DFT results

Within PET-OMAD-S (machine-learned potential), the (10-10) facet of 2H-AlN (8.1 Å thick film) is found to have a surface energy of 2.23 J/m^2.
Within GGA-PBE, the (100) surface of ZnSnO3 [C2/m] (12.6 Å film) is found to have a surface energy of 0.59 J/m^2.
The (100) facet of NbWO4 [P-421m, No. 113] (4.9 Å thick film) was studied in GGA-PBEsol, where its surface energy equals 1.54 J/m^2.
Within PET-OMat-S (machine-learned potential), the (100) surface of Ta2W [Fmmm] (4.8 Å film) is found to have a surface energy of 2.90 J/m^2.